| compound | symmetry | system | functional | remark | result |
|---|---|---|---|---|---|
| ReSnTe4 | P-6m2 | at 3 GPa | rVV10 | - | net magnetization 0.03 μB/atom |
| HfZr4O10 | Immm | at 3 GPa | DFT-r2SCAN | doubtful | harmonic mean of the directional hole effective masses 0.709 m0 |